Calculated properties

compound  symmetry  case  method  remark  result
NiPtAuZn  P4/mmm  1 + 1 superlattice  PET-OMat-S (machine-learned potential)  -  Hill shear modulus 47.81 GPa; Young's modulus (Voigt–Reuss–Hill average) 130.7 GPa; elastic constant C11 217.0 GPa; elastic constant C12 138.8 GPa; elastic constant C13 146.1 GPa; elastic constant C33 177.3 GPa
BaSrAg4Pd2  Amm2, no. 38  SL with (m, n) = (1, 1)  vdW-DF2  doubtful: it includes the strain energy of another functional's geometry  formation enthalpy -0.41 eV atom⁻¹